crystal  system  method  remark  result
gaseous ScEt2(OH)  name: diethyl(hydroxo)scandium  B2GP-PLYP-D3(BJ)//ωB97X-D3(BJ)  not checked against measurements  IE_v 7.90 eV; adiabatic ionization energy (AIE) 7.24 eV; adiabatic electron affinity (AEA) for forming the rearranged anion 0.34 eV; vertical detachment energy of the rearranged negative ion 0.74 eV
gaseous GeF(hmds)  name: (bis(trimethylsilyl)amido)fluorogermanium  r²SCAN-D4//ωB97X-D3(BJ)  not checked against measurements  IE_v 8.65 eV; adiabatic ionization energy (AIE) 8.12 eV; electron affinity (vertical) 0.36 eV; adiabatic electron affinity 0.79 eV; VDE of the anion 1.32 eV
gaseous Fe(CO)(NO)2  name: carbonyldinitrosyliron  ωB97M-V//ωB97X-D3(BJ)  not checked against measurements; unsure, as CCSD(T) disagrees; spin-contaminated  IE_v 8.19 eV
gaseous CoCp(PF3)  name: (cyclopentadienyl)(trifluorophosphine)cobalt  r²SCAN-D4//ωB97X-D3(BJ)  not checked against measurements  IE_v 7.59 eV; electron affinity (vertical) 0.66 eV; adiabatic electron affinity 1.25 eV; VDE of the anion 2.02 eV
gaseous Sc(NH2)(OiPr)2  name: amidodiisopropoxoscandium  ωB97M-V//ωB97X-D3(BJ)  not checked against measurements  IE_v 8.86 eV; adiabatic ionization energy (AIE) 8.16 eV; adiabatic electron affinity 0.15 eV; VDE of the anion 0.35 eV
gaseous Sb(SiMe3)Cl2  name: dichloro(trimethylsilyl)antimony  B2GP-PLYP-D3(BJ)//ωB97X-D3(BJ)  not checked against measurements  IE_v 8.50 eV; adiabatic ionization energy (AIE) 8.03 eV; electron affinity (vertical) 0.28 eV; adiabatic electron affinity 1.73 eV; VDE of the anion 3.40 eV
gaseous SeMe(NEt2)  name: (diethylamido)(methyl)selenium  PBE0-D3(BJ)//ωB97X-D3(BJ)  not checked against measurements  IE_v 8.06 eV; adiabatic EA with the anion optimized to a complex of weakly interacting fragments 0.25 eV; vertical detachment energy (VDE) of the anion as a loosely bound fragment complex 2.21 eV
gaseous Co(EtCp)(OH)  name: (ethylcyclopentadienyl)(hydroxo)cobalt  B2GP-PLYP-D3(BJ)//ωB97X-D3(BJ)  not checked against measurements  IE_v 8.14 eV; electron affinity (vertical) 1.17 eV; adiabatic electron affinity 1.40 eV; VDE of the anion 1.46 eV
gaseous NiCl2(NCMe)  name: (acetonitrile)dichloronickel  r²SCAN-D4//ωB97X-D3(BJ)  not checked against measurements; this method's vertical and adiabatic electronic energies are in an impossible order, so at least one is poor  IE_v 9.11 eV; adiabatic ionization energy (AIE) 9.31 eV
gaseous Sc(tBu)Cl2  name: (tert-butyl)dichloroscandium  r²SCAN-D4//ωB97X-D3(BJ)  not checked against measurements  IE_v 8.11 eV; adiabatic ionisation potential (AIP) for forming the rearranged cation 7.35 eV; electron affinity (vertical) 0.76 eV; adiabatic electron affinity 1.18 eV; VDE of the anion 1.58 eV
gaseous ZrH(vinyl)3  name: hydridotrivinylzirconium  CCSD(T)//ωB97X-D3(BJ)  not checked against measurements  IE_v 9.13 eV; adiabatic ionisation potential (AIP) for forming the rearranged cation 5.99 eV; adiabatic electron affinity (AEA) for forming the rearranged anion 0.45 eV; vertical detachment energy of the rearranged negative ion 0.78 eV
gaseous Mn(OH)(Me-amd)  name: (N,N'-dimethylacetamidinato)(hydroxo)manganese  r²SCAN-D4//ωB97X-D3(BJ)  not checked against measurements  IE_v 7.36 eV; adiabatic ionization energy (AIE) 6.71 eV; adiabatic electron affinity 0.10 eV; VDE of the anion 0.33 eV
gaseous GaCl2(NiPr2)  name: dichloro(diisopropylamido)gallium  B2GP-PLYP-D3(BJ)//ωB97X-D3(BJ)  -  IE_v 8.43 eV
gaseous BPhCl2  name: dichloro(phenyl)borane  PBE0-D3(BJ)//ωB97X-D3(BJ)  not checked against measurements  IE_v 9.46 eV; adiabatic ionization energy (AIE) 9.21 eV; electron affinity (vertical) 0.64 eV; adiabatic electron affinity 0.85 eV; VDE of the anion 0.98 eV
gaseous Se(OH)(OtBu)  name: (tert-butoxo)(hydroxo)selenium  PBE0-D3(BJ)//ωB97X-D3(BJ)  not checked against measurements  IE_v 8.43 eV; adiabatic ionization energy (AIE) 7.95 eV; adiabatic electron affinity 0.78 eV; VDE of the anion 2.64 eV
gaseous Ge(NH2)(dmamp)  name: amido(1-dimethylamino-2-methyl-2-propoxo)germanium  B2GP-PLYP-D3(BJ)//ωB97X-D3(BJ)  not checked against measurements  IE_v 7.54 eV; adiabatic ionization energy (AIE) 6.99 eV
gaseous Ni(OH)(iPr-amd)  name: (N,N'-diisopropylacetamidinato)(hydroxo)nickel  PBE0-D3(BJ)//ωB97X-D3(BJ)  not checked against measurements  IE_v 7.39 eV; adiabatic electron affinity 0.85 eV; VDE of the anion 1.17 eV
gaseous SbCl2(OtBu)  name: (tert-butoxo)dichloroantimony  PBE0-D3(BJ)//ωB97X-D3(BJ)  not checked against measurements  IE_v 9.79 eV; adiabatic electron affinity 1.55 eV; VDE of the anion 3.14 eV
gaseous Ru(vtms)(CO)4  name: tetracarbonyl(vinyltrimethylsilane)ruthenium  ωB97M-V//ωB97X-D3(BJ)  not checked against measurements  IE_v 7.97 eV; adiabatic ionization energy (AIE) 7.13 eV; adiabatic electron affinity 0.62 eV; VDE of the anion 1.75 eV
gaseous Mn(SiH3)(CO)4  name: tetracarbonyl(silyl)manganese  PBE0-D3(BJ)//ωB97X-D3(BJ)  not checked against measurements  IE_v 8.67 eV; adiabatic ionisation potential (AIP) for forming the rearranged cation 7.72 eV; adiabatic electron affinity 2.64 eV; VDE of the anion 3.01 eV